Relaxed structures from a DFT study of an adlayer of N(CH3)3 on Al/Cu-terminated θ-CuAl2(101)

They can include metastable forms and reference structures, such as a clean host or a free molecule. Learned potentials proposed many of the starting structures, and made any amorphous part.

A slab (Al48C18Cu24H54N6), relaxed in rev-vdW-DF2 with the first 30 atoms held:
150
Lattice="12.0884 0 0 -3.0221 11.6434 0 0 0 22.5" pbc="T T F"
Al 3.979 2.763 6
Al 10.023 2.763 6
Al 0.957 6.644 6
Al 7.001 6.644 6
Al -2.065 10.525 6
Al 3.979 10.525 6
Cu 0 1.254 6.348
Cu 6.044 1.254 6.348
Cu 3.022 5.135 6.348
Cu 9.066 5.135 6.348
Cu 0 9.016 6.348
Cu 6.044 9.016 6.348
Al 0.957 3.626 6.696
Al 7.001 3.626 6.696
Al 3.979 7.507 6.696
Al 10.023 7.507 6.696
Al 0.957 11.388 6.696
Al 7.001 11.388 6.696
Al 2.065 1.235 7.896
Al 8.11 1.235 7.896
Al -0.957 5.116 7.896
Al 5.088 5.116 7.896
Al 2.065 8.997 7.896
Al 8.11 8.997 7.896
Cu 3.022 3.607 8.244
Cu 9.066 3.607 8.244
Cu 0 7.488 8.244
Cu 6.044 7.488 8.244
Cu 3.022 11.369 8.244
Cu 9.066 11.369 8.244
Al 5.073 2.08 8.599
Al 11.111 2.085 8.583
Al 2.036 5.952 8.572
Al 8.096 5.965 8.586
Al -0.969 9.838 8.601
Al 5.055 9.846 8.585
Al 7.007 3.571 9.743
Al 3.994 7.434 9.696
Al 7.009 11.327 9.743
Al 0.955 11.36 9.727
Al 0.972 3.565 9.754
Al 10.036 7.446 9.763
Cu 3.013 2.05 10.142
Cu -0.016 5.918 10.141
Cu 6.03 5.916 10.127
Cu 9.042 2.061 10.173
Cu 2.981 9.835 10.188
Cu 9.051 9.798 10.151
Al 0.993 0.479 10.478
Al 6.99 0.543 10.538
Al 3.998 4.35 10.497
Al 10.043 4.378 10.501
Al 0.946 8.246 10.512
Al 7.02 8.238 10.504
Al 11.117 1.979 11.572
Al 2.022 5.842 11.624
Al 8.055 5.865 11.621
Al 5.067 9.766 11.562
Al 5.06 1.998 11.715
Al -1.017 9.773 11.665
Cu 3.074 8.135 11.919
Cu 3.044 0.44 12.008
Cu 9.079 0.433 12.006
Cu 0.023 4.3 12.04
Cu 6.066 4.293 12.002
Cu 9.083 8.182 12.051
Al 1.65 2.492 12.326
Al -1.356 6.394 12.323
Al 4.681 6.361 12.292
Al 7.691 10.277 12.328
Al 1.607 10.271 12.35
Al 7.856 2.69 12.45
H 10.454 3.355 14.329
H 3.344 3.759 14.412
H 8.785 5.083 14.426
H 1.938 7.924 14.366
H 3.849 9.335 14.395
H 3.673 11.108 14.375
H 9.992 1.641 14.549
H 6.135 7.604 14.534
N 1.854 10.039 14.48
N 8.377 3.012 14.572
H 0.304 8.604 14.625
H 7.076 4.677 14.776
C 3.288 10.18 14.819
H 4.474 0.439 14.913
C 9.785 2.672 14.873
C 1.366 8.703 14.894
H 0.023 11.018 14.893
C 8.121 4.408 14.986
H 7.709 1.075 15.061
H 6.428 2.34 15.099
H 4.643 4.66 15.248
H 7.714 7.17 15.233
C 1.08 11.085 15.186
H 8.682 11.145 15.223
C 7.481 2.114 15.333
C 3.708 4.099 15.394
H -0.613 5.74 15.437
H 2.278 1.898 15.534
C 6.727 7.596 15.465
H -1.864 7.772 15.545
H 2.946 4.796 15.818
H 4.128 7.274 15.788
H 6.885 8.647 15.794
H 3.422 10.202 15.916
H 9.972 2.766 15.959
H 1.483 8.578 15.986
H 8.327 4.524 16.065
H 6.447 11.071 16.058
N 3.942 2.951 16.261
H -2.035 10.867 16.33
H 1.179 10.941 16.278
C 9.047 11.308 16.25
H 0.071 0.764 16.419
H 7.646 2.249 16.418
C 2.702 2.231 16.494
C -0.518 5.738 16.535
N 6.049 6.789 16.474
C -1.788 7.778 16.644
C 4.709 7.288 16.724
H 0.455 6.221 16.797
H -0.474 4.692 16.877
H -0.914 8.412 16.931
H 1.936 2.867 17.002
H 9.392 8.249 17.045
H 2.885 1.35 17.129
N -1.655 6.415 17.14
H 4.712 8.333 17.119
C 6.805 11.19 17.093
N 8.155 10.669 17.205
H 5.489 3.908 17.307
H 9.765 0.629 17.36
C 4.559 3.359 17.513
H 7.824 6.321 17.491
H 4.197 6.647 17.458
C 6.824 6.725 17.703
H 6.13 10.634 17.761
H 4.793 2.473 18.124
H 3.895 4.024 18.116
H 6.95 7.728 18.177
H 6.32 6.067 18.429
C -1.559 6.399 18.59
H -2.429 10.346 18.632
C 8.655 10.79 18.563
H 11.743 0.208 18.901
H 10.576 5.362 18.953
H -0.651 6.935 18.959
H 9.647 6.886 19.032
H 7.99 10.252 19.255
